Simulation summary

Calculations on Cuᵢ diffusion in niobium silicide NbSi₂ (space group P6₂22, No. 180) with optB86b-vdW on r²SCAN geometries (remark: not checked against measurements) yield an energy barrier for migration parallel to [100] of 1.46 eV, a 3D migration barrier of 1.74 eV and a highest saddle-point energy along the Cu diffusion path relative to bulk Cu of 3.59 eV.
Calculations on Y migration by the vacancy mechanism in Zr (space group P63/mmc) (on Zr's site, paired with a vacancy of Zr) with PBEsol on r²SCAN geometries (remark: not checked against measurements) yield a migration barrier within the (001) plane of 0.60 eV, an upper bound on the barrier to 3D long-range migration, Em of 0.65 eV, an E_saddle,max (solute hops) − E_min (solute–vacancy pair) of 0.30 eV and a binding energy of the solute–vacancy pair (positive values mean binding) of 0.16 eV.
Calculations on diffusion of the pair of substitutional Zn and a vacancy on Ni sites along the Σ5 (310)[001] symmetric tilt grain boundary in CsCl-type NiAl with RPBE (remark: not checked against measurements; a lower path may exist) yield a barrier height for diffusive migration along [001] of 1.36 eV, a barrier height for diffusive migration along [1-30] of 3.35 eV, a migration barrier along the easiest direction, referenced to bulk of -1.05 eV and a migration barrier in the easiest direction minus the bulk's, plus the segregation energy of -2.17 eV.
With RPBE, we obtain for diffusion of the interstitial C along the coincidence interface of Si-terminated CoSi2(111) with bcc Ta(110) (CSL-type match of 5:8 surface cells, in-plane rotation 24.7°, Ta strain 0.5% and -1.5%) (remark: the same calculation in r2SCAN missed its lab check; an idealized interface; the defect probably lies lower away from the interface) a barrier height for diffusive migration along [-101] of 1.20 eV and a barrier height for diffusive migration along [1-21] of 1.20 eV.
Calculations on Sn diffusion via vacancies in rhodium silicide RhSi (space group Pnma, No. 62) (at a Si lattice site with a paired Si vacancy, cell axes ordered b < a < c) with optB86b-vdW on r²SCAN geometries (remark: not checked against measurements; activation energies built on it missed their lab check) yield an energy barrier for migration parallel to [010] of 1.38 eV, an upper bound on the barrier to 3D long-range migration, Em of 2.57 eV and an E_saddle,max (solute hops) − E_min (solute–vacancy pair) of 1.36 eV.
Calculations on Ta diffusion via vacancies in tungsten carbide W₂C (space group P-31m, No. 162) (substitutional on the W site, paired with V_W) with r2SCAN (remark: not checked against measurements; activation energies built on it missed their lab check) yield an energy barrier for migration parallel to [001] of 3.07 eV, an upper bound on the barrier to 3D long-range migration, Em of 3.13 eV and an E_saddle,max (solute hops) − E_min (solute–vacancy pair) of 2.55 eV.
Calculations on Sb diffusion via vacancies in Os-Al compound OsAl (space group Pm-3m, No. 221) (substitutional on the Al site, paired with V_Al) with r2SCAN (remark: not checked against measurements; an upper bound; activation energies built on it missed their lab check) yield a 3D migration barrier of 4.21 eV and an E_saddle,max (solute hops) − E_min (solute–vacancy pair) of 4.02 eV.
Calculations on Ir migration by the interstitial mechanism in MoSi2 (space group I4/mmm) with PBEsol on r²SCAN geometries (remark: not checked against measurements) yield a migration barrier within the (001) plane of 3.21 eV and an upper bound on the barrier to 3D long-range migration, Em of 3.67 eV.